WC gives ZrRh4Ga3 intermetallic [R-3m, #166] (+2% isotropic strain within the (0001) plane) an average DOS within approximately ±0.2 eV of the Fermi level of 0.616 states/eV per atom.
LDA gives Mn2Cr3GaS8 (manganese chromium gallium sulfide) [R-3m, #166] (remark: not the ground state; doubtful: the run may have ended in a false, metastable or unconverged electronic or spin state) an average DOS within approximately ±0.4 eV of the Fermi level of 1.778 states/eV per atom and a maximum local spin moment of 0.000 μB.
MS2 predicts that TaNiGa2 intermetallic [P4/mmm, #123] (remark: doubtful) has an average electron speed at the Fermi level of 4.318 10⁵ m/s.
MACE-MPA-0 (machine-learned potential) predicts that Zr2SiC [P63/mmc, #194] (+1% isotropic strain within the (0001) plane) has an energy difference ΔE with respect to the unstrained lattice of 2.827 meV atom⁻¹ and a mean in-plane stress (negative in compression) of 2.739 GPa.